Computed values

Formula  Symmetry  Functional  Result  measured
Sn2SI2  C2/m, #12  HSE06  calculated direct gap E_g^dir 2.41 eV  -
TaAs  I4_1md, #109  PBEsol  PBEsol temperature derivative of pressure at constant volume and 300 K 3.41 MPa/K; absolute value of the average CLTE at 300 K, calculated with PBEsol 6.1 10⁻⁶/K  -
CaLa2S4  I-42d, #122  r2SCAN  calculated energy band gap 2.54 eV  CaLa2S4 (Th3P4 type, I-43d): band gap 2.7 eV (powder)
Li4Pd3Bi3  I-4m2, #119  r2SCAN  formation energy per atom -0.47 eV per atom  -